Computed values

[SCAN] SnPbSSe, two-dimensional crystal (remark: doubtful): ionization potential = 3.75 eV
[rSCAN] GeBi2S2Te2, sheet (remark: doubtful): ionization potential = 5.37 eV
[HSE06] ordered W₀.₅Mo₀.₅O₂, two-dimensional crystal: ionization potential = 7.26 eV
[WC] Hf₃S₄Se₂, two-dimensional crystal, isotropic in-plane strain of +0.75% (remark: doubtful): ionization potential = 5.96 eV
[PBE] Sb₂Te₃, two-dimensional crystal: ionization potential = 4.92 eV
[HSE06@PBE] ordered In₀.₇₅Ga₀.₂₅Se, two-dimensional crystal, uniaxial strain εyy = +4.8%, y in-plane and ⊥ shortest lattice vector: ionization potential = 6.27 eV
[r2SCAN] ZrSnS₂Se₂, two-dimensional crystal: ionization potential = 6.55 eV
[PBE] GeSe, two-dimensional crystal, uniaxially strained by +2.25% along a shortest lattice vector, transverse dimensions unchanged: ionization potential = 4.72 eV
[PBEsol] CoCrCl₆, two-dimensional crystal, uniaxial ε = +4% along the shortest lattice translation: ionization potential = 6.44 eV
[PW91] PtO₂, two-dimensional crystal, isotropic in-plane strain of -1.6%: ionization potential = 7.26 eV
[r2SCAN] BiTeI, two-dimensional crystal, isotropic in-plane strain of +2% (remark: doubtful): ionization potential = 6.33 eV
[r2SCAN+rVV10] VOBr, two-dimensional crystal, lattice fixed to that of TiOBr: ionization potential = 5.82 eV
[LAK] InSbSeTe₂, two-dimensional crystal, isotropic in-plane strain of +0.5% (remark: doubtful): ionization potential = 5.61 eV
[HSEsol] Sc₂Sb₂S₃Te₃, two-dimensional crystal (remark: doubtful): ionization potential = 5.38 eV
[r2SCAN] GaI₃, two-dimensional crystal, lattice fixed to that of InI₃: ionization potential = 6.73 eV
[HSE06@PBE] As₂Se₃, two-dimensional crystal, uniaxial ε = +1.6% along the shortest lattice translation: ionization potential = 5.68 eV
[r2SCAN+D4] InGaSSe, two-dimensional crystal, isotropic in-plane strain of -1.5% (remark: doubtful): ionization potential = 5.81 eV
[PW91] MoW3S2Se6, sheet (remark: doubtful): ionization potential = 5.48 eV
[rSCAN] InSe, two-dimensional crystal, isotropic in-plane strain of +4.8%: ionization potential = 6.07 eV
[PBEsol] BiSbSe₃, two-dimensional crystal: ionization potential = 5.56 eV
[PBEsol+D3] InS, two-dimensional crystal, isotropic in-plane strain of +1.5%: ionization potential = 6.36 eV
[r2SCAN] ordered MoS₀.₅Se₁.₅, two-dimensional crystal, isotropic in-plane strain of -1.6% (remark: doubtful): ionization potential = 5.78 eV
[HSE06@PBE] GaSbTe₃, two-dimensional crystal: ionization potential = 5.00 eV
[PW91] BiSbSe2Te, sheet: ionization potential = 5.64 eV